PBEsol gives tetragonal CoPd$_7$Si$_2$ [I4/mmm, no. 139] a max. atomic spin moment m$_s$ of 2.082 Bohr magnetons.
HSE06 predicts that trigonal RaIrPtO$_6$ [P312, no. 149] (remark: doubtful: the run may have ended in a false, metastable or unconverged electronic or spin state) has a net spin moment of 0.11 μB/atom.
MACE-MPA-0 (machine-learned potential) gives InGa2BSb4 [P-4m2] (remark: without LO-TO splitting) a highest Γ-point phonon frequency of 390 cm-1.
SevenNet-l3i5 (machine-learned potential) predicts that cubic MnRhTe [F-43m, no. 216] (remark: without LO-TO splitting) has a highest Γ-point phonon frequency of 187 cm-1.